hybrid DFT (HSE06) run on 3C-SiC (F-43m), Pt on Si's site, in its lowest form at each charge (remark: not checked against measurements) finished: ΔV_rel (q = +1, E_F = E_V) = 5.8 Å3, relaxation volume in charge state +1 with the Fermi level at the conduction band minimum = 5.4 Å3, minimum dE_f/dε over defect orientations for biaxial tensile strain in the (001) plane, q = +1, E_F at the VBM = -148 meV/%, maximum dE_f/dε over defect orientations for biaxial tensile strain in the (001) plane, q = +1, E_F at the VBM = -40 meV/%, strain derivative of the defect formation energy for uniaxial stress along [110] (tensile strain positive), charge state +1, E_F at the VBM, minimum over defect orientations = -78 meV/%, strain coefficient of the formation energy (tension positive) for uniaxial loading along [110] with free lateral relaxation, most positive over orientations, charge +1, Fermi level at E_V = -21 meV/%
DD-r2SCAN run on zinc-blende GaAs (F-43m), Cu on Ga's site next to S on As's site, in its lowest form at each charge finished: ΔV_rel (q = -1, E_F = E_V) = -10.1 Å3, relaxation volume in charge state -1 with the Fermi level at the conduction band minimum = -28.3 Å3, ∂E^f/∂ε_biax, (001) plane, tensile ε > 0, q = -1, E_F = VBM = 54 meV/%, strain derivative of the defect formation energy for uniaxial stress along [110] (tensile strain positive), charge state -1, E_F at the VBM, minimum over defect orientations = 25 meV/%, strain coefficient of the formation energy (tension positive) for uniaxial loading along [110] with free lateral relaxation, most positive over orientations, charge -1, Fermi level at E_V = 28 meV/%
DD-r2SCAN run on AlN (aluminum nitride), substitutional Hf impurity at the Al site neighboring a substitutional C impurity at the N site, most stable geometry for each charge state (remark: not checked against measurements) finished: ΔV_rel (q = -1, E_F = E_V) = 13.5 Å3, relaxation volume in charge state -1 with the Fermi level at the conduction band minimum = 6.4 Å3, ∂E^f/∂ε_biax, (001) plane, tensile ε > 0, q = -1, E_F = VBM = -444 meV/%, strain derivative of the defect formation energy for uniaxial stress along [100] (tensile strain positive), charge state -1, E_F at the VBM, minimum over defect orientations = -162 meV/%, strain coefficient of the formation energy (tension positive) for uniaxial loading along [100] with free lateral relaxation, most positive over orientations, charge -1, Fermi level at E_V = -151 meV/%
hybrid DFT (HSE06) run on alpha-quartz SiO2, substitutional C impurity at the O site neighboring a substitutional As impurity at the Si site, most stable geometry for each charge state (remark: not checked against measurements) finished: relaxation volume of the defect with charge 0 = 24.4 Å3
DD-r2SCAN run on alpha-Al2O3, substitutional Hf impurity at the Al site neighboring a substitutional Ge impurity at the Al site, most stable geometry for each charge state (remark: not checked against measurements) finished: ΔV_rel (q = -2, E_F = E_V) = 28.0 Å3, relaxation volume in charge state -2 with the Fermi level at the conduction band minimum = 11.9 Å3, ∂E^f/∂ε_biax, (001) plane, tensile ε > 0, q = -2, E_F = VBM = -1214 meV/%, strain sensitivity of the charged-state formation energy at the VBM, q = -2, uniaxial tensile stress along [100], signed per unit tensile strain = -428 meV/%
hybrid DFT (HSE06) run on Si, interstitial Na atom neighboring substitutional Au, most stable geometry for each charge state (remark: the spin is unsure) finished: relaxation volume of the defect with charge 0 = 16.0 Å3, lowest (most negative or least positive) strain derivative of the formation energy among defect orientations, (001) biaxial tension, q = 0 = -285 meV/%, (dE_f/dε_∥)_max over orientations, (001) biaxial strain, tension positive, q = 0 = -42 meV/%, strain sensitivity of the defect formation energy under [110] uniaxial tensile stress, signed minimum over orientations (q = 0) = -140 meV/%, maximum ∂E_form/∂ε over orientations, uniaxial tension along [110] with lateral relaxation, charge state 0 = -19 meV/%
DD-r2SCAN run on GaN (gallium nitride), substitutional Nb impurity at the Ga site, most stable geometry for each charge state (remark: not checked against measurements) finished: relaxation volume of the defect with charge 0 = 7.0 Å3, strain derivative of the formation energy in charge state 0 under tensile biaxial strain in the (001) plane = -196 meV/%, dE_f/dε (uniaxial stress ∥ [100], tensile ε > 0, q = 0) = -66 meV/%
hybrid DFT (HSE06) run on zinc-blende InP (F-43m), Sb on In's site, in its lowest form at each charge finished: ΔV_rel (q = +2, E_F = E_V) = 5.8 Å3, relaxation volume in charge state +2 with the Fermi level at the conduction band minimum = 34.2 Å3, ∂E^f/∂ε_biax, (001) plane, tensile ε > 0, q = +2, E_F = VBM = -23 meV/%, strain sensitivity of the charged-state formation energy at the VBM, q = +2, uniaxial tensile stress along [110], signed per unit tensile strain = -12 meV/%
DD-r2SCAN run on monoclinic ZrO2 (P21/c), F on O's site next to Sr on Zr's site, in its lowest form at each charge (remark: not checked against measurements) finished: ΔV_rel (q = -1, E_F = E_V) = 13.4 Å3, relaxation volume in charge state -1 with the Fermi level at the conduction band minimum = 13.1 Å3, ∂E^f/∂ε_biax, (001) plane, tensile ε > 0, q = -1, E_F = VBM = -236 meV/%, strain sensitivity of the charged-state formation energy at the VBM, q = -1, uniaxial tensile stress along [100], signed per unit tensile strain = -118 meV/%
DFT (r2SCAN) run on monoclinic HfO2 (P2_1/c), interstitial Cu atom neighboring a substitutional In impurity at the Hf site, most stable geometry for each charge state (remark: not checked against measurements) finished: ΔV_rel (q = +1, E_F = E_V) = 9.2 Å3, relaxation volume in charge state +1 with the Fermi level at the conduction band minimum = 10.1 Å3
hybrid DFT (HSE06) run on cubic Y2O3, substitutional Ge impurity at the Y site neighboring a substitutional Ca impurity at the Y site, most stable geometry for each charge state (remark: not checked against measurements) finished: ΔV_rel (q = +2, E_F = E_V) = -2.1 Å3, relaxation volume in charge state +2 with the Fermi level at the conduction band minimum = 7.2 Å3
RPBE run on Co (P6_3/mmc), migration of the P interstitial, ferromagnetic, highest-energy saddle for migration confined to the (001) plane, 6-fold Co coordination of P, Co host atoms relaxed (remark: rough, from a coarse k-mesh) finished: V_rel = 18.0 Å3
r2SCAN (VASP) run on intermetallic Al3Sc (Pm-3m), Cu_Sc at the (111) CTB, reflection twin finished: relaxation volume at a bulk-like site far from the fault plane = -5.5 Å3
DD-r2SCAN run on CaF2 (Fm-3m), vacancy of Ca next to interstitial F, in its lowest form at each charge (remark: not checked against measurements) finished: ΔV_rel (q = -2, E_F = E_V) = 21.4 Å3, relaxation volume in charge state -2 with the Fermi level at the conduction band minimum = -1.3 Å3
hybrid DFT (HSE06) run on rutile SnO2 (P4_2/mnm), interstitial Au atom, most stable configuration on the diffusion path (remark: not checked against measurements) finished: ΔV_rel (q = +1, E_F = E_V) = 17.6 Å3, relaxation volume in charge state +1 with the Fermi level at the conduction band minimum = 26.5 Å3
HSEsol run on ZnO (zinc oxide), substitutional Si impurity at the Zn site neighboring a substitutional Cu impurity at the Zn site, most stable geometry for each charge state (remark: not checked against measurements) finished: ΔV_rel (q = +2, E_F = E_V) = 1.3 Å3, relaxation volume in charge state +2 with the Fermi level at the conduction band minimum = 6.0 Å3, ∂E^f/∂ε_biax, (001) plane, tensile ε > 0, q = +2, E_F = VBM = -84 meV/%, strain derivative of the defect formation energy for uniaxial stress along [100] (tensile strain positive), charge state +2, E_F at the VBM, minimum over defect orientations = -29 meV/%, strain coefficient of the formation energy (tension positive) for uniaxial loading along [100] with free lateral relaxation, most positive over orientations, charge +2, Fermi level at E_V = -11 meV/%